Simulation summary

PBEsol predicts that Ca2AuO2Cl (space group R-3m) (remark: doubtful) has a direction-averaged hole mass m_h (harmonic mean) of 6.927 mₑ.
r2SCAN predicts that Ag2CdSnBr6 (space group R3) has a direction-averaged hole mass m_h (harmonic mean) of 1.054 mₑ, a Hill-averaged shear modulus G_H of 7.39 GPa, a polycrystalline Young's modulus (Hill) of 20.75 GPa, a stiffness matrix element C11 of 45.54 GPa and a stiffness matrix element C12 of 30.34 GPa.
PBEsol gives trigonal Zn4SSeTe2 (space group P3m1) a direction-averaged hole mass m_h (harmonic mean) of 0.230 mₑ, a Hill-averaged shear modulus G_H of 25.87 GPa, a polycrystalline Young's modulus (Hill) of 67.54 GPa, a stiffness matrix element C11 of 93.43 GPa and a stiffness matrix element C12 of 42.04 GPa.
MVS gives LiTaPtZn (space group F-43m) a direction-averaged hole mass m_h (harmonic mean) of 0.382 mₑ.
PBEsol gives rhombohedral Al4BP5 (space group R3m) a direction-averaged hole mass m_h (harmonic mean) of 0.337 mₑ.
HLE17 gives rhombohedral Rb2K2HgP2 (space group R-3m) a direction-averaged hole mass m_h (harmonic mean) of 2.515 mₑ.
SCAN predicts that tetragonal Mg4S2SeTe (space group P4mm) has a direction-averaged hole mass m_h (harmonic mean) of 0.444 mₑ.
r2SCAN+D3(BJ)-ATM gives tetragonal MgSc2ZrN4 (space group I-42m) a direction-averaged hole mass m_h (harmonic mean) of 1.831 mₑ.
LDA gives trigonal TiSnS4 (space group P3m1) a direction-averaged hole mass m_h (harmonic mean) of 0.205 mₑ.
N12 predicts that cubic Cu3AuI4 (space group P-43m) has a direction-averaged hole mass m_h (harmonic mean) of 0.361 mₑ, a Hill-averaged shear modulus G_H of 12.93 GPa, a polycrystalline Young's modulus (Hill) of 34.90 GPa, a maximum zone-centre vibrational frequency of the computational cell of 129.4 1/cm, an E_mix (ref. CuI and AuI, both F-43m) of 6.538 meV atom⁻¹ and a Voigt-Reuss-Hill Poisson ratio ν_VRH of 0.350.
rev-vdW-DF2 predicts that triclinic TlTeS (space group P1) has a direction-averaged hole mass m_h (harmonic mean) of 0.207 mₑ, a Hill-averaged shear modulus G_H of 11.14 GPa, a polycrystalline Young's modulus (Hill) of 27.84 GPa, a Voigt-Reuss-Hill Poisson ratio ν_VRH of 0.249 and a longitudinal wave speed c_L in a polycrystal of 2.251 km s⁻¹.
r2SCAN predicts that YHgO6I (space group P312) has a direction-averaged hole mass m_h (harmonic mean) of 2.375 mₑ.
mTASK predicts that monoclinic Sc2InAlN4 (space group P2/m) (remark: doubtful) has a direction-averaged hole mass m_h (harmonic mean) of 0.475 mₑ.
r2SCAN gives orthorhombic ordered Cs0.5Li0.5I (space group Immm) (remark: doubtful) a direction-averaged hole mass m_h (harmonic mean) of 1.015 mₑ.
r2SCAN gives rhombohedral Na2MnSnCl6 (space group R3) a direction-averaged hole mass m_h (harmonic mean) of 0.876 mₑ and a max. atomic spin moment m_s of 4.555 μ_B.
PBEsol+D3(BJ) predicts that monoclinic AsSBr (space group P2_1/m) has a direction-averaged hole mass m_h (harmonic mean) of 1.090 mₑ, a Hill-averaged shear modulus G_H of 13.23 GPa, a polycrystalline Young's modulus (Hill) of 34.53 GPa and a Voigt-Reuss-Hill Poisson ratio ν_VRH of 0.304.